Calculations on a Zn atom (bonded to 3 O; 3.21 Å from the defect) at an O vacancy holding two H (charge 0; as two H on metals; the missing O was bonded to 1 In, 1 Ga and 1 Zn; nearest metals Ga at 1.7 Å, Zn at 1.8 Å, In at 2.7 Å, Zn at 2.8 Å and In at 3.5 Å) in a-InGaZnO4 (low density, 5.24 g/cc) with r2SCAN (remark: such values missed their lab check; a learned potential made the glass) yield a ⁶⁷Zn quadrupolar coupling constant C_Q of 52.1 MHz and a quadrupolar asymmetry of 0.19.
With HSE06 on r²SCAN geometries, we obtain for a Zn atom (bonded to 4 O; 3.37 Å from the defect) at an O vacancy holding two H (charge +2; as one H on metal and a hydroxyl; the missing O was bonded to 2 In, 1 Ga and 1 Zn; nearest metals In at 1.6 Å, Ga at 2.4 Å, In at 2.5 Å, Zn at 2.8 Å and In at 3.7 Å) in amorphous InGaZnO_x (In/Ga/Zn molar ratio 4/1/1) (remark: such values missed their lab check; a learned potential made the glass; the sign means little, as η is near 1) a ⁶⁷Zn quadrupolar coupling constant C_Q of -25.2 MHz.
With LAK on r²SCAN geometries, we obtain for a Zn atom (bonded to 4 O and 1 H; to 4 O without the defect; 1.74 Å from the defect) at interstitial H (charge -1; as H on metal; nearest metals Ga at 1.7 Å, Zn at 1.7 Å, Ga at 2.5 Å, Zn at 2.7 Å and Ga at 3.0 Å) in amorphous InGaZnO_x (In/Ga/Zn molar ratio 1/2/1) (remark: such values missed their lab check; a learned potential made the glass; usually not the lowest form at this charge; includes a lasting rearrangement of the glass; the sign means little, as η is near 1) a ⁶⁷Zn quadrupolar coupling constant C_Q of 11.4 MHz.
Calculations on a Zn atom (bonded to 4 O; 3.61 Å from the defect) at an O vacancy (charge +2; the missing O was bonded to 3 In and 1 Zn; nearest metals In at 2.4 Å, Zn at 2.5 Å, In at 2.6 Å, In at 2.6 Å and In at 3.4 Å) in amorphous InGaZnO_x (In/Ga/Zn molar ratio 2/1/1) with HSE06 on r²SCAN geometries (remark: such values missed their lab check; a learned potential made the glass) yield a ⁶⁷Zn quadrupolar coupling constant C_Q of 25.8 MHz.
Calculations on a Zn atom (bonded to 4 O; 3.38 Å from the defect) at an O vacancy (charge +2; the missing O was bonded to 1 In and 3 Zn; nearest metals Zn at 2.0 Å, Zn at 2.2 Å, Zn at 2.5 Å, In at 2.6 Å and Zn at 3.4 Å) in amorphous In-Zn oxide (In:Zn = 1:1) with r2SCAN (remark: such values missed their lab check; a learned potential made the glass) yield a ⁶⁷Zn quadrupolar coupling constant C_Q of -27.6 MHz and a quadrupolar asymmetry of 0.56.
Calculations on a Zn atom (bonded to 4 O; 3.97 Å from the defect) at an O vacancy holding two H (charge 0; as two H on metals; the missing O was bonded to 4 Zn; nearest metals Zn at 1.7 Å, Zn at 1.8 Å, Zn at 2.8 Å, Zn at 2.9 Å and Zn at 3.7 Å) in amorphous Ga-Zn-O with Ga:Zn = 1:5 with r2SCAN (remark: such values missed their lab check; a learned potential made the glass) yield a ⁶⁷Zn quadrupolar coupling constant C_Q of 8.4 MHz and a quadrupolar asymmetry of 0.55.
With LAK on r²SCAN geometries, we obtain for a Zn atom (bonded to 4 O; 2.41 Å from the defect) at an O vacancy (charge 0; the missing O was bonded to 2 Ga and 1 Zn; nearest metals Ga at 1.6 Å, Ga at 1.6 Å, Zn at 2.4 Å, Zn at 3.2 Å and Zn at 3.6 Å) in amorphous In-Ga-Zn oxide (In:Ga:Zn = 1:1:2) (remark: such values missed their lab check; a learned potential made the glass) a ⁶⁷Zn quadrupolar coupling constant C_Q of 36.0 MHz.
Calculations on a Zn atom (bonded to 3 O; to 4 O without the defect; 1.56 Å from the defect) at an O vacancy (charge 0; the missing O was bonded to 2 Ga and 2 Zn; nearest metals Zn at 1.6 Å, Ga at 1.6 Å, Zn at 2.2 Å, Ga at 2.3 Å and Ga at 3.2 Å) in amorphous Ga-Zn-O with Ga:Zn = 5:1 with LAK on r²SCAN geometries (remark: such values missed their lab check; a learned potential made the glass) yield a ⁶⁷Zn quadrupolar coupling constant C_Q of -10.6 MHz.
Calculations on a Zn atom (bonded to 4 O at 1.88 to 1.99 Å) in amorphous Ga-Zn oxide (Ga:Zn = 1:2) (defect-free, quenched sample 2) with HSE06 on r²SCAN geometries (remark: such values missed their lab check; a learned potential made the glass) yield a ⁶⁷Zn quadrupolar coupling constant C_Q of 27.4 MHz.
With r2SCAN, we obtain for a Zn atom (neighbours O at 2.00, 2.01 and 2.02 Å; H at 1.66 Å; nearest metal Ga at 3.06 Å; 1.66 Å from the defect) at an O vacancy holding one H (charge +1; as H on metal; the missing O was bonded to 3 In and 1 Zn; nearest metals Zn at 1.8 Å, In at 2.1 Å, In at 2.5 Å, In at 2.6 Å and Zn at 3.6 Å) in amorphous InGaZnO_x (In/Ga/Zn molar ratio 3/1/2) (remark: such values missed their lab check; a learned potential made the glass) a ⁶⁷Zn quadrupolar coupling constant C_Q of -7.1 MHz and a quadrupolar asymmetry of 0.49.
With LAK on r²SCAN geometries, we obtain for a Zn atom (bonded to 4 O; 3.36 Å from the defect) at an O vacancy (charge +2; the missing O was bonded to 4 Zn; nearest metals Zn at 2.2 Å, Zn at 2.3 Å, Zn at 2.5 Å, Zn at 2.6 Å and Zn at 2.7 Å) in amorphous InGaZnO_x (In/Ga/Zn molar ratio 1/3/6) (remark: such values missed their lab check; a learned potential made the glass) a ⁶⁷Zn quadrupolar coupling constant C_Q of 21.4 MHz.
With HSE06 on r²SCAN geometries, we obtain for a Zn atom (bonded to 4 O; 3.92 Å from the defect) at an O vacancy (charge +2; the missing O was bonded to 4 In; nearest metals In at 1.8 Å, In at 2.2 Å, In at 2.2 Å, In at 2.8 Å and In at 3.6 Å) in amorphous InGaZnO_x (In/Ga/Zn molar ratio 5/1/6) (remark: such values missed their lab check; a learned potential made the glass; includes a lasting rearrangement of the glass) a ⁶⁷Zn quadrupolar coupling constant C_Q of -25.5 MHz.
Calculations on a Zn atom (bonded to 5 O; to 4 O without the defect; 3.77 Å from the defect) at interstitial H (charge -1; as H on metal; nearest metals Ga at 1.5 Å, Ga at 2.3 Å, Zn at 2.5 Å, Zn at 3.0 Å and Ga at 3.1 Å) in amorphous In-Ga-Zn oxide (In:Ga:Zn = 1:1:4) with HSE06 on r²SCAN geometries (remark: such values missed their lab check; a learned potential made the glass; usually not the lowest form at this charge) yield a ⁶⁷Zn quadrupolar coupling constant C_Q of 16.5 MHz.
Calculations on a Zn atom (bonded to 3 O; to 4 O without the defect; 1.72 Å from the defect) at an O vacancy (charge 0; the missing O was bonded to 1 In and 3 Zn; nearest metals Zn at 1.7 Å, In at 1.9 Å, Zn at 2.1 Å, Zn at 2.4 Å and Zn at 3.2 Å) in amorphous In-Zn-O with In:Zn = 1:3 with r2SCAN (remark: such values missed their lab check; a learned potential made the glass; it may ionize in a larger cell) yield a ⁶⁷Zn quadrupolar coupling constant C_Q of 21.9 MHz and a quadrupolar asymmetry of 0.56.